Calculated properties

1. Si-H bond breaking by aqueous HF₂⁻ etchant on silicon (SiH(SiH₃)₂-H cluster model), 2 further explicit waters, etchant at 1 mol/L, associative path: r²SCAN-D4/SMD//B3LYP-D4 (remark: this method missed its lab check) Gibbs energy of the reactant complex relative to the separated reactants (25 °C) 28.4 kJ/mol, Gibbs energy of the first transition state relative to the separated reactants (Si-F forms, 25 °C) 72.5 kJ/mol, Gibbs energy of the intermediate relative to the separated reactants (adduct, 25 °C) 65.5 kJ/mol, Gibbs energy of the second transition state relative to the separated reactants (Si-H breaks and H transfer, 25 °C) 68.1 kJ/mol, Gibbs energy of the product complex relative to the separated reactants (25 °C) -41.0 kJ/mol
2. aqueous-phase breaking of the Si-H bond of SiHF₂-H by the F⁻ ion, 3 further explicit waters, etchant at 1 mol/L, associative path: ωB97M-V/C-PCM//B3LYP-D4 (remark: this method missed its lab check) Gibbs energy of the reactant complex relative to the separated reactants (25 °C) 30.4 kJ/mol, Gibbs energy of the intermediate relative to the separated reactants (adduct, 25 °C) -24.0 kJ/mol, Gibbs energy of the second transition state relative to the separated reactants (Si-O forms, Si-H breaks and 3 H transfers, 25 °C) 72.5 kJ/mol, Gibbs energy of the product complex relative to the separated reactants (25 °C) -121.2 kJ/mol
3. HF-induced splitting of the Si–N bond in a water-solvated silicon nitride cluster (Si(NH₂)(OH)₂-NHSiH₃), 3 further explicit waters, etchant at 1 mol/L, associative path: ωB97M-V/C-PCM//B3LYP-D4 (remark: this method missed its lab check) Gibbs energy of the reactant complex relative to the separated reactants (25 °C) -0.2 kJ/mol, Gibbs energy of the first transition state relative to the separated reactants (Si-F forms, 25 °C) 20.9 kJ/mol, Gibbs energy of the first intermediate relative to the separated reactants (adduct, 25 °C) -44.8 kJ/mol, Gibbs energy of the second intermediate relative to the separated reactants (adduct, 25 °C) 15.8 kJ/mol, Gibbs energy of the third intermediate relative to the separated reactants (adduct, 25 °C) -4.1 kJ/mol, Gibbs energy of the fourth transition state relative to the separated reactants (Si-N breaks, 25 °C) 3.9 kJ/mol
4. Si–N bond cleavage by HF at Si(NH₂)₂-NH in the Si(NH₂)₂NH(SiH₂NH)₂ ring (silicon nitride cluster model) in aqueous solution, 3 further explicit waters, etchant at 1 mol/L, associative path: ωB97M-V/C-PCM//B3LYP-D4 (remark: this method missed its lab check) Gibbs energy of the reactant complex relative to the separated reactants (25 °C) 6.4 kJ/mol, Gibbs energy of the first transition state relative to the separated reactants (Si-F forms, 25 °C) 26.4 kJ/mol, Gibbs energy of the first intermediate relative to the separated reactants (adduct, 25 °C) -21.0 kJ/mol, Gibbs energy of the second intermediate relative to the separated reactants (adduct, 25 °C) 23.1 kJ/mol, Gibbs energy of the third transition state relative to the separated reactants (H transfer, 25 °C) 22.8 kJ/mol, Gibbs energy of the third intermediate relative to the separated reactants (adduct, 25 °C) -0.7 kJ/mol
5. HF-induced Si–H bond breaking in the SiGe model cluster Si(GeH₃)₂F–H in water, 3 further explicit waters, etchant at 1 mol/L, associative path: ωB97M-V/SMD//B3LYP-D4 (remark: this method missed its lab check) Gibbs energy of the reactant complex relative to the separated reactants (25 °C) 25.4 kJ/mol, Gibbs energy of the first transition state relative to the separated reactants (Si-F forms and H transfer, 25 °C) 27.9 kJ/mol, Gibbs energy of the intermediate relative to the separated reactants (adduct, 25 °C) 25.0 kJ/mol, Gibbs energy of the second transition state relative to the separated reactants (Si-H breaks and H transfer, 25 °C) 64.5 kJ/mol, Gibbs energy of the product complex relative to the separated reactants (25 °C) -61.2 kJ/mol
6. aqueous cleavage of the Si-Si bond of Si(AsH2)(SiH3)(OH)-SiH3 (a cluster model of silicon with arsenic) by HF2⁻, 3 further explicit waters, etchant at 1 mol/L, associative path: LC-ωPBE-D3(BJ)/SMD//B3LYP-D4 (remark: this method missed its lab check) Gibbs energy of the reactant complex relative to the separated reactants (25 °C) 22.7 kJ/mol, Gibbs energy of the first transition state relative to the separated reactants (Si-F forms, 25 °C) 55.9 kJ/mol, Gibbs energy of the first intermediate relative to the separated reactants (adduct, 25 °C) 38.6 kJ/mol, Gibbs energy of the second transition state relative to the separated reactants (Si-Si breaks, 25 °C) 93.2 kJ/mol, Gibbs energy of the second intermediate relative to the separated reactants (with the bond broken and a new group on the center, 25 °C) 80.4 kJ/mol, Gibbs energy of the product complex relative to the separated reactants (25 °C) -77.4 kJ/mol
7. the aqueous cleavage of the Si-N bond of Si(NH2)3-N(CH3)SiH3 (a cluster model of SiCN) by water (helped by H3PO4), 3 further explicit waters, etchant at 1 mol/L, associative path: ωB97M-V/SMD//B3LYP-D4 (remark: this method missed its lab check) Gibbs energy of the reactant complex relative to the separated reactants (25 °C) -21.3 kJ/mol, Gibbs energy of the first intermediate relative to the separated reactants (adduct, 25 °C) -29.6 kJ/mol, Gibbs energy of the second transition state relative to the separated reactants (2 H transfers, 25 °C) -14.3 kJ/mol, Gibbs energy of the second intermediate relative to the separated reactants (adduct, 25 °C) -67.3 kJ/mol, Gibbs energy of the third transition state relative to the separated reactants (2 H transfers, 25 °C) -24.9 kJ/mol, Gibbs energy of the third intermediate relative to the separated reactants (adduct, 25 °C) -33.3 kJ/mol
8. aqueous oxidation of the Si-Si bond of Si(OH)-Si under the dimer of a nine-atom cage cut from Si(100) and capped with H (a cluster model of silicon) by H2O2, 3 further explicit waters, etchant at 1 mol/L, multistep oxidation: LC-ωPBE-D3(BJ)/SMD//B3LYP-D4 (remark: this method missed its lab check) Gibbs energy of the reactant complex relative to the separated reactants (25 °C) 19.7 kJ/mol, Gibbs energy of the first transition state relative to the separated reactants (Si-O forms and H transfer, 25 °C) 81.1 kJ/mol, Gibbs energy of the intermediate relative to the separated reactants (adduct, 25 °C) 80.8 kJ/mol, Gibbs energy of the second transition state relative to the separated reactants (Si-O forms, Si-Si breaks, O-O breaks and 3 H transfers, 25 °C) 104.6 kJ/mol, Gibbs energy of the product complex relative to the separated reactants (25 °C) -480.8 kJ/mol
9. the aqueous cleavage of the Si-O bond of Si(CH3)(OH)2-OSiH3 (a cluster model of a low-k organosilicate) by HF with H3O⁺, 3 further explicit waters, etchant at 1 mol/L, its parts already together, associative path: LC-ωPBE-D3(BJ)/SMD//B3LYP-D4 (remark: this method missed its lab check) Gibbs energy of the reactant complex relative to the separated reactants (25 °C) 27.7 kJ/mol, Gibbs energy of the first transition state relative to the separated reactants (Si-F forms and 3 H transfers, 25 °C) 65.9 kJ/mol, Gibbs energy of the first intermediate relative to the separated reactants (adduct, 25 °C) 29.4 kJ/mol, Gibbs energy of the second transition state relative to the separated reactants (H transfer, 25 °C) 51.2 kJ/mol, Gibbs energy of the second intermediate relative to the separated reactants (adduct, 25 °C) 52.0 kJ/mol, Gibbs energy of the product complex relative to the separated reactants (25 °C) 11.0 kJ/mol
10. Si–Si bond scission by OH⁻ in water for the silicon model cluster SiF₃–SiH₃, 3 further explicit waters, etchant at 1 mol/L, associative path: DLPNO-CCSD(T)/CBS//B3LYP-D4 plus ωB97M-V/SMD solvation (remark: this method missed its lab check) Gibbs energy of the reactant complex relative to the separated reactants (25 °C) 44.5 kJ/mol, Gibbs energy of the first intermediate relative to the separated reactants (adduct, 25 °C) 26.8 kJ/mol, Gibbs energy of the second intermediate relative to the separated reactants (adduct, 25 °C) -65.8 kJ/mol, Gibbs energy of the third transition state relative to the separated reactants (Si-Si breaks, 25 °C) 10.2 kJ/mol, Gibbs energy of the third intermediate relative to the separated reactants (with the bond broken and a new group on the center, 25 °C) -11.6 kJ/mol, Gibbs energy of the fourth transition state relative to the separated reactants (2 H transfers, 25 °C) -7.0 kJ/mol
11. the aqueous cleavage of the Ge-O bond of GeH2(GeH3)-OH (a cluster model of germanium) by HF with H3O⁺, 3 further explicit waters, etchant at 1 mol/L, its parts already together, associative path: PBE0-D3(BJ)/SMD//B3LYP-D4 (remark: this method missed its lab check) Gibbs energy of the reactant complex relative to the separated reactants (25 °C) 12.8 kJ/mol, Gibbs energy of the intermediate relative to the separated reactants (adduct, 25 °C) 11.0 kJ/mol, Gibbs energy of the product complex relative to the separated reactants (25 °C) -0.6 kJ/mol
12. the aqueous oxidation of the Si-Si bond of Si(SiH3)2(OH)-SiH3 (a cluster model of silicon) by H2O2 with NH3, 3 further explicit waters, etchant at 1 mol/L, its parts already together, multistep oxidation: ωB97M-V/C-PCM//B3LYP-D4 (remark: this method missed its lab check) Gibbs energy of the reactant complex relative to the separated reactants (25 °C) 17.9 kJ/mol, Gibbs energy of the first transition state relative to the separated reactants (Si-O forms and H transfer, 25 °C) 57.9 kJ/mol, Gibbs energy of the intermediate relative to the separated reactants (adduct, 25 °C) 41.1 kJ/mol, Gibbs energy of the second transition state relative to the separated reactants (Si-O forms, Si-Si breaks, O-O breaks and H transfer, 25 °C) 51.5 kJ/mol, Gibbs energy of the product complex relative to the separated reactants (25 °C) -501.0 kJ/mol
13. cleavage of the Ti–O bond by aqueous HF₂⁻ in the Ti(OH)₂F-OTi(OH)₃ cluster model of TiO₂, 3 further explicit waters, etchant at 1 mol/L, a path on which the metal first binds the new group: r²SCAN-D4/SMD//B3LYP-D4 (remark: this method missed its lab check; includes the metal's uptake of water; the metal may hold too few waters; forms with a further bridge, which can be much lower, were left out) Gibbs energy of the reactant complex relative to the separated reactants (25 °C) -12.3 kJ/mol, Gibbs energy of the first transition state relative to the separated reactants (Ti-F forms and H transfer, 25 °C) 2.0 kJ/mol, Gibbs energy of the first intermediate relative to the separated reactants (with the bond whole and a new group other than water on the metal, 25 °C) -50.4 kJ/mol, Gibbs energy of the second transition state relative to the separated reactants (Ti-F forms, 25 °C) -27.1 kJ/mol, Gibbs energy of the second intermediate relative to the separated reactants (with the bond whole and a new group other than water on the metal, 25 °C) -75.3 kJ/mol, Gibbs energy of the third transition state relative to the separated reactants (Ti-O breaks, 25 °C) -20.1 kJ/mol
14. wet-chemical oxidation of the Ge-H bond in GeH(GeH₃)(OH)-H (cluster model for Ge) with an aqueous H₂O₂ solution, 3 further explicit waters, etchant at 1 mol/L, one-step oxidation: ωB97M-V/C-PCM//B3LYP-D4 (remark: this method missed its lab check) Gibbs energy of the reactant complex relative to the separated reactants (25 °C) 26.2 kJ/mol, Gibbs energy of the product complex relative to the separated reactants (25 °C) -363.4 kJ/mol
15. aqueous cleavage of the Si-N bond of Si(OH)2-NH in the ring Si(OH)2NH(SiH2NH)2 (a cluster model of silicon nitride) by F⁻, 3 further explicit waters, etchant at 1 mol/L, associative path: LC-ωPBE-D3(BJ)/SMD//B3LYP-D4 (remark: this method missed its lab check) Gibbs energy of the reactant complex relative to the separated reactants (25 °C) 29.7 kJ/mol, Gibbs energy of the first transition state relative to the separated reactants (Si-F forms, 25 °C) 51.8 kJ/mol, Gibbs energy of the first intermediate relative to the separated reactants (adduct, 25 °C) 52.1 kJ/mol, Gibbs energy of the second transition state relative to the separated reactants (H transfer, 25 °C) 72.5 kJ/mol, Gibbs energy of the second intermediate relative to the separated reactants (adduct, 25 °C) 65.6 kJ/mol, Gibbs energy of the product complex relative to the separated reactants (25 °C) -2.0 kJ/mol
16. aqueous-phase Si–N bond scission by F⁻/NH₄⁺ in the SiN_x model cluster Si(OH)₃-NHSiH₃, 3 further explicit waters, etchant at 1 mol/L, its parts already together, associative path: LC-ωPBE-D3(BJ)/SMD//B3LYP-D4 (remark: this method missed its lab check) Gibbs energy of the reactant complex relative to the separated reactants (25 °C) 10.7 kJ/mol, Gibbs energy of the first transition state relative to the separated reactants (Si-F forms, 25 °C) 43.4 kJ/mol, Gibbs energy of the first intermediate relative to the separated reactants (adduct, 25 °C) 32.6 kJ/mol, Gibbs energy of the second transition state relative to the separated reactants (H transfer, 25 °C) 39.3 kJ/mol, Gibbs energy of the second intermediate relative to the separated reactants (adduct, 25 °C) 21.0 kJ/mol, Gibbs energy of the product complex relative to the separated reactants (25 °C) 1.9 kJ/mol